DFT results

FeSi4P4 [P1]
functional: r²SCAN
mean on-site interatomic force constant (IFC) for Fe: 287 N/m
mean on-site interatomic force constant (IFC) for Si: 222 N/m
mean on-site interatomic force constant (IFC) for P: 235 N/m

ordered GaSb0.5As0.5 [I-42d]
functional: r2SCAN+rVV10
mean on-site interatomic force constant (IFC) for Ga: 141 N/m
mean on-site interatomic force constant (IFC) for Sb: 163 N/m
mean on-site interatomic force constant (IFC) for As: 172 N/m

MgSn(AsO4)2 [C2/m]
functional: r²SCAN
mean on-site interatomic force constant (IFC) for Mg: 146 N/m
mean on-site interatomic force constant (IFC) for Sn: 413 N/m
mean on-site interatomic force constant (IFC) for As: 793 N/m
mean on-site interatomic force constant (IFC) for O: 283 N/m

AgCuCdSnSe4 [I-4]
functional: r2SCAN+rVV10
mean on-site interatomic force constant (IFC) for Ag: 56 N/m
mean on-site interatomic force constant (IFC) for Cu: 60 N/m
mean on-site interatomic force constant (IFC) for Cd: 88 N/m
mean on-site interatomic force constant (IFC) for Sn: 170 N/m
mean on-site interatomic force constant (IFC) for Se: 121 N/m

Cu2ZnGeTe2S2 [Fmm2]
functional: r²SCAN
mean on-site interatomic force constant (IFC) for Cu: 66 N/m
mean on-site interatomic force constant (IFC) for Zn: 79 N/m
mean on-site interatomic force constant (IFC) for Ge: 173 N/m
mean on-site interatomic force constant (IFC) for Te: 139 N/m
mean on-site interatomic force constant (IFC) for S: 124 N/m

Na4GeO4 [P-1]
functional: r²SCAN
mean on-site interatomic force constant (IFC) for Na: 65 N/m
mean on-site interatomic force constant (IFC) for Ge: 584 N/m
mean on-site interatomic force constant (IFC) for O: 202 N/m

LiBa2ReN4 [P21/m]
functional: r²SCAN
mean on-site interatomic force constant (IFC) for Li: 79 N/m
mean on-site interatomic force constant (IFC) for Ba: 95 N/m
mean on-site interatomic force constant (IFC) for Re: 941 N/m
mean on-site interatomic force constant (IFC) for N: 248 N/m

delafossite CuEuO2
functional: r²SCAN
mean on-site interatomic force constant (IFC) for Eu: 184 N/m
mean on-site interatomic force constant (IFC) for Cu: 198 N/m
mean on-site interatomic force constant (IFC) for O: 176 N/m

CuI2O6 [P21]
functional: r²SCAN
mean on-site interatomic force constant (IFC) for Cu: 189 N/m
mean on-site interatomic force constant (IFC) for I: 572 N/m
mean on-site interatomic force constant (IFC) for O: 210 N/m

CdBeS2 [P-4m2]
functional: r²SCAN
mean on-site interatomic force constant (IFC) for Cd: 114 N/m
mean on-site interatomic force constant (IFC) for Be: 103 N/m
mean on-site interatomic force constant (IFC) for S: 150 N/m

alpha-Hf2O9P2
functional: r²SCAN
mean on-site interatomic force constant (IFC) for Hf: 411 N/m
mean on-site interatomic force constant (IFC) for P: 1025 N/m
mean on-site interatomic force constant (IFC) for O: 351 N/m

Ga4CO4 [Cmc21]
functional: r²SCAN
mean on-site interatomic force constant (IFC) for Ga: 322 N/m
mean on-site interatomic force constant (IFC) for C: 347 N/m
mean on-site interatomic force constant (IFC) for O: 254 N/m

RuTaAs [F-43m]
functional: r²SCAN
mean on-site interatomic force constant (IFC) for Ta: 261 N/m
mean on-site interatomic force constant (IFC) for Ru: 284 N/m
mean on-site interatomic force constant (IFC) for As: 173 N/m

IrCa3O6 [R-3]
functional: r²SCAN
mean on-site interatomic force constant (IFC) for Ca: 142 N/m
mean on-site interatomic force constant (IFC) for Ir: 731 N/m
mean on-site interatomic force constant (IFC) for O: 191 N/m

Al3Ir [P63/mmc]
functional: r²SCAN
mean on-site interatomic force constant (IFC) for Ir: 198 N/m
mean on-site interatomic force constant (IFC) for Al: 149 N/m

CoMnSb [Fm-3m]
functional: r²SCAN
mean on-site interatomic force constant (IFC) for Mn: 114 N/m
mean on-site interatomic force constant (IFC) for Co: 169 N/m
mean on-site interatomic force constant (IFC) for Sb: 160 N/m

PrLuO3 [Pnma]
functional: r²SCAN
mean on-site interatomic force constant (IFC) for Pr: 201 N/m
mean on-site interatomic force constant (IFC) for Lu: 263 N/m
mean on-site interatomic force constant (IFC) for O: 156 N/m

Ga2In6PdO8 [Fm-3m]
functional: r²SCAN
mean on-site interatomic force constant (IFC) for Pd: 314 N/m
mean on-site interatomic force constant (IFC) for In: 179 N/m
mean on-site interatomic force constant (IFC) for Ga: 294 N/m
mean on-site interatomic force constant (IFC) for O: 171 N/m

Hg3Bi2S2Cl8 [C2/m]
functional: r2SCAN+rVV10
mean on-site interatomic force constant (IFC) for Bi: 117 N/m
mean on-site interatomic force constant (IFC) for Hg: 118 N/m
mean on-site interatomic force constant (IFC) for S: 162 N/m
mean on-site interatomic force constant (IFC) for Cl: 53 N/m

Sr2Pt3O9 [I23]
functional: r²SCAN
mean on-site interatomic force constant (IFC) for Sr: 85 N/m
mean on-site interatomic force constant (IFC) for Pt: 694 N/m
mean on-site interatomic force constant (IFC) for O: 223 N/m

CaZrN2 [R-3m]
functional: r²SCAN
mean on-site interatomic force constant (IFC) for Ca: 154 N/m
mean on-site interatomic force constant (IFC) for Zr: 262 N/m
mean on-site interatomic force constant (IFC) for N: 174 N/m

TiCr3Mg2S8 [R-3m]
functional: r²SCAN
mean on-site interatomic force constant (IFC) for Mg: 112 N/m
mean on-site interatomic force constant (IFC) for Cr: 180 N/m
mean on-site interatomic force constant (IFC) for Ti: 147 N/m
mean on-site interatomic force constant (IFC) for S: 141 N/m

GaAuSe2 [I-42m]
functional: r2SCAN+rVV10
mean on-site interatomic force constant (IFC) for Au: 134 N/m
mean on-site interatomic force constant (IFC) for Ga: 118 N/m
mean on-site interatomic force constant (IFC) for Se: 139 N/m

FeCs2O4 [Pnma]
functional: r2SCAN+U
mean on-site interatomic force constant (IFC) for Cs: 35 N/m
mean on-site interatomic force constant (IFC) for Fe: 792 N/m
mean on-site interatomic force constant (IFC) for O: 220 N/m